First-principles data

Formula, Symmetry, Case, Functional, Remark, Result
CaWO4 (calcium tungstate), "I41/a, no. 88", +3% [001] uniaxial strain, r2SCAN, -, mean transverse strain ε_trans -0.613 %
Ir3Co intermetallic, "I4/mmm, no. 139", "ε = +2% along [001], all other strain components zero", HSE06, -, "near-Fermi-level density of states (DOS, window half-width ≈ 0.2 eV) 0.561 states/eV per atom; DOS spin polarization near EF -15.64 %; maximum atom-resolved spin moment 2.301 Bohr magnetons"
Ti2RhAl3 intermetallic, "Cmmm, no. 65", -, r2SCAN, -, E_f -0.62 eV atom⁻¹
BiCuRb2Cs3Sb, "R3m, no. 160", at a pressure of 6 GPa, HSE06, -, volume change -22.57 %
Co4Pd3, R-3m, -, SevenNet-l3i5 (machine-learned potential), -, shear modulus (VRH average) 64.80 GPa; E_VRH 170.3 GPa; elastic constant C11 273.2 GPa; elastic constant C12 115.3 GPa; elastic constant C13 87.37 GPa; elastic constant C33 253.3 GPa
C23H11F5Te2S2, "P-1, no. 2", -, rVV10, doubtful, reciprocal of the direction-averaged inverse hole effective mass 3.495 m_e
YScGaN3, Imm2, -, PET-OMat-S (machine-learned potential), -, atomic volume 12.2 Å3/atom
LuBi (lutetium bismuthide), "Pm-3m, no. 221", -, HSE06, -, "near-Fermi-level density of states (DOS, window half-width ≈ 0.2 eV) 0.498 states/eV per atom"
PtAuBi2 intermetallic, "P-3m1, no. 164", -, PET-OMat-S (machine-learned potential), without LO-TO splitting, ω_max(Γ) 150 1/cm
C16H48Ge4Ga2P2, "P-1, no. 2", -, rVV10, -, atomic volume 9.9 Å3/atom
Cs2SeS2, "Cmc21, no. 36", -1% [001] uniaxial strain, r2SCAN, -, CBM effective mass 0.62 m_e
potassium yttrium niobium oxide KYNb2O6, "I-42m, no. 121", -, r2SCAN, -, "near-Fermi-level density of states (DOS, window half-width ≈ 0.2 eV) 0.380 states/eV per atom"